First-principles data

- the reaction HBr* → Br* + H* on Al-terminated Al3Ti(110): optB88-vdW//rev-vdW-DF2 (remark: not checked against measurements) surface reaction energy ΔE, each adsorbate in its own cell -1.43 eV
- bare (001) surface of monoclinic HfO2, surface Hf atom (bonded to 5 O, and to 2 Cl of the adsorbate; 0.7 Å below the adsorbate-free surface's top heavy atom) beside reacted TiCl4 (split into Cl3Ti (on Hf and O) and Cl (on Hf)), adsorbate coverage of 0.95 per nm²: HSE06 ΔSCF on r²SCAN+rVV10 geometries (remark: its lab check passed, but had no case like this; the surface is metastable, as it has a lower form; other products may be lower; less sure for a transition metal in a compound) ΔBE(Hf 4f7/2) vs. the substrate peak 0.09 eV
- Ru (P63/mmc), in uniaxial strain normal to (0001), lateral lattice held: RPBE (remark: not checked against measurements; in r2SCAN an instability sets in before the peak) theoretical strength in uniaxial strain, taken at the first true-stress peak 50.1 GPa, critical engineering strain εc at peak tensile stress 18 %
- the gas-phase dissociative electron attachment e⁻ + Mo(MeCp)(CO)2(NO) → Mo(MeCp)(CO)2⁻ + NO: r²SCAN-D4//ωB97X-D3(BJ) (remark: not checked against measurements) thermochemical threshold at 0 K 2.16 eV
- Si dangling bond back-bonded to three N atoms near the interface of Si3N4 on the polar faces of Al0.25Ga0.75N, 5.1 Å into the amorphous Si3N4 from interface 2, the N face, (000-1), of Al0.25Ga0.75N against Si3N4, total charge 0, reaction: Si• + HF → Si-F + H: r²SCAN+rVV10 (remark: one path at one site in one model; a higher saddle may be missing; more than one step, with one saddle converged; not checked against measurements) activation energy for the reverse reaction, Ea,r 0.55 eV
- amorphous In-Ga-Zn oxide (In:Ga:Zn = 2:1:1), In atom (bonded to 6 O at 2.16 to 2.26 Å), defect-free, quenched sample 6: DFT (r2SCAN) (remark: such values missed their lab check, which had only other elements; a learned potential made the glass) ¹¹⁵In quadrupolar coupling constant C_Q 138 MHz, asymmetry ηQ of the quadrupole coupling tensor 0.36
- rutile SnO2 (P42/mnm), C on O's site, charge -1, spin 1/2, about C2v symmetry, nucleus: Sn with 5 O at 2.06 to 2.12 Å and 1 C at 2.08 Å, 2.08 Å from the atom with the most spin, mean of 3 alike: r²SCAN on HSE06 geometries (remark: the isotropic part lacks core polarization) isotropic component of the tin-119 hyperfine tensor 735 MHz, axial hyperfine parameter b(¹¹⁹Sn) in A∥ = a + 2b -13.5 MHz
- bare hexagonal La2O3(0001), surface O atom (bonded to 5 La; 2.0 Å below the adsorbate-free surface's top heavy atom) beside the adsorbed product of the step HfCl4 → HfCl3* + Cl*, coverage 0.83 per nm²: HSE06 ΔSCF on r²SCAN+rVV10 geometries (remark: its lab check passed, but had no case like this; the product may have lower forms; a little less sure, as it converged slowly) oxygen 1s ionisation energy referred to the adsorbate-free surface's vacuum level after calibration against a single measured line 532.91 eV
- atomic H adsorbed on Al-terminated θ-CuAl2(001) precovered with 15.7 Al per nm², slab cell with a surface area of 1.46 nm²: RPBE//rev-vdW-DF2 (remark: the same calculation in rev-vdW-DF2 missed its lab check on clean surfaces) formation energy w.r.t. H2 gas -0.06 eV, E_ads − E_ads(clean surface), positive if weaker -0.03 eV
- H-terminated Si(110) except at the reaction site, reaction SnH3* → SnH* + H2(g) (elimination from an adsorbed fragment; the group's H leaves with one of its own H atoms) at two bonded surface atoms (Ge-SnH3 and Ge-H), in-plane supercell area 1.25 nm²: RPBE//r²SCAN+rVV10 (remark: not checked against measurements; a higher saddle may lie on the way; the surface rearranged as it relaxed) forward activation energy 1.25 eV, reverse barrier from the adsorbed products 0.96 eV
- gas-phase negative ion formation via e⁻ + RhO3 → RhO2 + O⁻: ωB97M-V//ωB97X-D3(BJ) (remark: not checked against measurements; the double hybrid and the other functionals disagree; spin-contaminated) thermochemical threshold at 0 K 1.38 eV
- cubic indium sesquioxide, Ni_In center, In site, CN = 6 (O), d_avg = 2.18 Å, M = 1 μB (q = 0), 2 μB (q = -1): HISS configuration-coordinate difference ΔQ between the q = 0 and q = -1 equilibrium geometries 2.53 amu^½ Å, peak atomic displacement for the 0/-1 charge-state pair 0.22 Å